Computed values

crystal, symmetry, case, method, remark, overall ΔE per removed atom [eV]
β-ZrF4(-111) surface, -, "reaction Zr* + 4 F* + 2 H(Me2amd)(g) → Zr vacancy + ZrF2(Me2amd)2(g) + 2 HF(g) (Me2amd = N,N'-dimethylacetamidinate) at a top Zr atom (originally bonded to 6 F), 1.80 nm² slab cell", ωB97M-V//r2SCAN+rVV10, r2SCAN+rVV10 missed its lab check on which materials etch, 3.48
GaF3(01-12) with one added GaF3 unit, -, "reaction Ga* + 3 F* + C2H6(g) → GaF2(C2H5)(g) + HF(g) at the added Ga atom (originally bonded to 6 F), 2.01 nm² cell", ωB97M-V//r2SCAN+rVV10, r2SCAN+rVV10 missed its lab check on which materials etch, 3.33
bulk solid LaCl3, P63/m, etch reaction LaCl3(s) + 3 HCOOH(g) → La(HCOO)3(g) + 3 HCl(g), r2SCAN+rVV10, -, 3.14
"surface-fluorinated α-Al2O3(0001), 10.2 F nm⁻²", -, "reaction Al* + 3 F* + 3 H2O(g) → Al vacancy + Al(OH)3(g) + 3 HF(g) at a top Al atom (originally bonded to 3 F and 3 O), surface: rebuilt, cell area: 1.37 nm²", rev-vdW-DF2//r2SCAN+rVV10, "r2SCAN+rVV10 missed its lab check on which materials etch; the surface has many rebuilt forms, and lower ones may exist", 5.49
fluorinated rutile SnO2(110) slab with 9.3 surface F per nm², -, "reaction Sn* + 4 F* + 4 SiBr4(g) → Sn vacancy + SnBr4(g) + 4 SiFBr3(g) at a top Sn atom (originally bonded to 5 O and 1 F), 1.29 nm² slab cell", rev-vdW-DF2//r2SCAN+rVV10, r2SCAN+rVV10 missed its lab check on which materials etch; sensitive to the slab's thickness, 0.59
"fluorinated anatase TiO2(101), with 10.3 F per nm²", -, "reaction Ti* + 4 F* + 3 H2(g) → Ti vacancy + TiH3F(g) + 3 HF(g) at a top Ti atom (originally bonded to 4 O and 2 F), 1.16 nm² cell", HSE06-D3(BJ)//r2SCAN+rVV10, r2SCAN+rVV10 missed its lab check on which materials etch, 9.71
fluorine-terminated m-HfO2(-111) with a F surface density of 18.3 nm⁻², -, "reaction Hf* + 4 F* + 2 pyridine(g) → Hf vacancy + HfF4(py)2(g) (py = pyridine) at a top Hf atom (originally bonded to 6 F; already out on the surface, 6.3 Å from its lattice site), surface: rebuilt, cell area: 1.31 nm²", RPBE//r2SCAN+rVV10, "not checked against measurements; the surface has many rebuilt forms, and lower ones may exist; the surface is metastable, as it has a lower form", -0.27
(110) facet of CuCl, -, "reaction Cu* + Cl* + DME(g) → Cu vacancy + CuCl(DME)(g) (DME = 1,2-dimethoxyethane) at a top Cu atom (originally bonded to 3 Cl), 1.60 nm² slab cell", ωB97M-V//r2SCAN+rVV10, "not checked against measurements; the whole slab distorted, so it may not be the real surface", 1.27
ScF3(100) at its fivefold site, -, "reaction Sc* + 3 F* + CH3CN(g) → Sc vacancy + ScF3(CH3CN)(g) at a top Sc atom (originally bonded to 5 F), 1.62 nm² slab cell", HSE06-D3(BJ)//r2SCAN+rVV10, not checked against measurements; includes a rearrangement of the surface; the vacancy's form may be peculiar to r2SCAN+rVV10, 4.56
bulk solid SrF2, Fm-3m, etch reaction SrF2(s) + 2 C2H6(g) → Sr(C2H5)2(g) + 2 HF(g), RPBE//r2SCAN+rVV10, only r2SCAN+rVV10 has a lab check's verdict, 9.05
(01-12) surface of α-AlF3 at its hexacoordinate site, -, "reaction Al* + 3 F* + 3 SiCl4(g) → Al vacancy + AlCl3(g) + 3 SiFCl3(g) at a top Al atom (originally bonded to 6 F), 1.92 nm² slab cell", RPBE//r2SCAN+rVV10, r2SCAN+rVV10 missed its lab check on which materials etch, 2.55
β-ZrF4(100) with one added ZrF4 unit, -, "reaction Zr* + 4 F* + SiH4(g) → ZrHF3(g) + SiH3F(g) at the added Zr atom (originally bonded to 6 F), 1.54 nm² cell", ωB97M-V//r2SCAN+rVV10, r2SCAN+rVV10 missed its lab check on which materials etch, 3.05
MgF2(110), -, "reaction Mg* + 2 F* + C2H6(g) → Mg vacancy + MgF(C2H5)(g) + HF(g) at a top Mg atom (originally bonded to 5 F), 1.58 nm² cell", ωB97M-V//r2SCAN+rVV10, r2SCAN+rVV10 missed its lab check on which materials etch, 8.08
β-PbF2(111), -, "reaction Pb* + 2 F* + 2 CH3OH(g) → Pb vacancy + Pb(OCH3)2(g) + 2 HF(g) at a top Pb atom (originally bonded to 7 F), 1.35 nm² cell", HSE06-D3(BJ)//r2SCAN+rVV10, r2SCAN+rVV10 missed its lab check on which materials etch; may include a rearrangement of the surface; the vacancy's form may be peculiar to r2SCAN+rVV10, 4.17
bulk solid FeF3, R-3c, etch reaction FeF3(s) + 3 CH4(g) → Fe(CH3)3(g) + 3 HF(g), HSE06-D3(BJ)//r2SCAN+rVV10, only r2SCAN+rVV10 has a lab check's verdict, 7.01
(111) facet of CaF2, -, "reaction Ca* + 2 F* + CH3OH(g) → Ca vacancy + CaF(OCH3)(g) + HF(g) at a top Ca atom (originally bonded to 7 F), 1.52 nm² slab cell", r2SCAN+rVV10, this method missed its lab check on which materials etch, 7.22
bulk solid YF3, Pnma, etch reaction YF3(s) + 2 HI(g) → YFI2(g) + 2 HF(g), ωB97M-V//r2SCAN+rVV10, only r2SCAN+rVV10 has a lab check's verdict, 4.94
SnF4(001), -, "reaction Sn* + 4 F* + 4 C2H6(g) → Sn vacancy + Sn(C2H5)4(g) + 4 HF(g) at a top Sn atom (originally bonded to 6 F), 1.65 nm² cell", RPBE//r2SCAN+rVV10, r2SCAN+rVV10 missed its lab check on which materials etch, 5.03
(110) facet of CuI, -, "reaction Cu* + I* + CH4(g) → Cu vacancy + Cu(CH3)(g) + HI(g) at a top Cu atom (originally bonded to 3 I), 1.52 nm² slab cell", HSE06-D3(BJ)//r2SCAN+rVV10, r2SCAN+rVV10 missed its lab check on which materials etch; includes a rearrangement of the surface; the vacancy's form may be peculiar to r2SCAN+rVV10, 6.41
(100) facet of HfF4, -, "reaction Hf* + 4 F* + DME(g) → Hf vacancy + HfF4(DME)(g) (DME = 1,2-dimethoxyethane) at a top Hf atom (originally bonded to 6 F), 1.52 nm² slab cell", HSE06-D3(BJ)//r2SCAN+rVV10, not checked against measurements, 1.98
bulk Y2O3, Ia-3, etch reaction 1/2 Y2O3(s) + 3 HCl(g) + THF(g) → YCl3(THF)(g) + 1.5 H2O(g), HSE06-D3(BJ)//r2SCAN+rVV10, only r2SCAN+rVV10 has a lab check's verdict, -0.33
(110) face of alpha-PdCl2, -, "reaction Pd* + 2 Cl* + 2 H2O(g) → Pd vacancy + Pd(OH)2(g) + 2 HCl(g) at a top Pd atom (originally bonded to 4 Cl), 1.55 nm² slab cell", r2SCAN+rVV10, this method missed its lab check on which materials etch, 7.01